Computed values

[RPBE//rev-vdW-DF2] reaction HCOOH* → HCO* + OH* on Ir(211) precovered with 1.6 hfac per nm², 1.82 nm² cell, hfac: hexafluoroacetylacetonate (remark: not checked against measurements): Δ_rE for separately adsorbed species = -0.50 eV
[optB88-vdW//rev-vdW-DF2] the reaction AlCpCl2* → AlCpCl* + Cl* on Al-terminated NiAl(100) (remark: this method puts whole depositions too far uphill; an adsorbate's ring lies on the surface, and has nearly left its metal): Δ_rE for separately adsorbed species = -0.17 eV
[RPBE//r2SCAN+rVV10] clean AlAs(001)-c(4×4)β, reaction Si2H6(g) → SiH3* + SiH3* (dissociative adsorption) at the two atoms of one dimer (bare As and bare As), middle dimer of its block, 1.28 nm² cell (remark: not checked against measurements; other bonds change too): reaction energy relative to the separated reactants = 1.32 eV
[r2SCAN+rVV10//rev-vdW-DF2] step in which adsorbed MoBr4 and adsorbed SiH3 react to give adsorbed MoBr3 and adsorbed SiH3Br on Si-terminated Mo5Si3(110) (remark: this method puts whole depositions too far uphill): Δ_rE for separately adsorbed species = -1.31 eV
[rev-vdW-DF2//r2SCAN+rVV10] SnF4(001), ligand transfer F* + BCl3 → Cl* + BFCl2, which hands Cl to a top Sn atom (originally bonded to 6 F; already with 2 Cl in place of as many F), 1.65 nm² cell (remark: not checked against measurements; the product has a lower form): energy of reaction between the separated reactants and the separated products = -0.25 eV
[HSE06-D3(BJ)//r2SCAN+rVV10] monoclinic HfO2(001) hydroxylated to 7.6 bridging OH/nm², reaction O-H* + O-Ti(OiPr)3* → (O)2Ti(OiPr)2* + iPrOH (later ligand exchange; following O-H* + Ti(OiPr)4 → O-Ti(OiPr)3* + iPrOH; the grafted Ti is bonded to two O and one OH of the surface), A_cell = 1.06 nm² (remark: not checked against measurements): energy of the separated products relative to the initial state = 1.62 eV, reaction energy to the separated products, at the best site found = 0.97 eV, reaction energy to the adsorbed products, before desorption = 0.19 eV, volatile by-product desorption energy = 1.43 eV
[HSE06-D3(BJ)//r2SCAN+rVV10] amorphous SiO2 with 4.1 OH per nm², reaction O-H* + O-Ti(C5H5)(NMe2)2* → (O)2Ti(C5H5)(NMe2)* + HNMe2 (later ligand exchange; following O-H* + TiCp(NMe2)3 → O-Ti(C5H5)(NMe2)2* + HNMe2; the grafted Ti is bonded to one O of the surface), 1.45 nm² cell (remark: not checked against measurements; one patch of a glass that a learned potential made): energy of the separated products relative to the initial state = 0.02 eV, reaction energy to the separated products, at the best site found = -0.05 eV, reaction energy to the adsorbed products, before desorption = -0.32 eV, volatile by-product desorption energy = 0.34 eV
[r2SCAN+rVV10] β-Si3N4(0001) with 6.0 NH2 and 6.0 NH per nm², reaction N-H* + N-Ta(NH2)4* → (N)2Ta(NH2)3* + NH3 (condensation; following N-H* + TaCl5 → N-TaCl4* + HCl and then N-TaCl4* + NH3 → N-TaCl3(NH2)* + HCl and then N-TaCl3(NH2)* + NH3 → N-TaCl2(NH2)2* + HCl and then N-TaCl2(NH2)2* + NH3 → N-TaCl(NH2)3* + HCl and then N-TaCl(NH2)3* + NH3 → N-Ta(NH2)4* + HCl; the grafted Ta is bonded to one NH of the surface), 1.50 nm² cell (remark: not checked against measurements; may be largely strain): energy of the separated products relative to the initial state = 0.77 eV, reaction energy to the adsorbed products, before desorption = 0.51 eV, volatile by-product desorption energy = 0.26 eV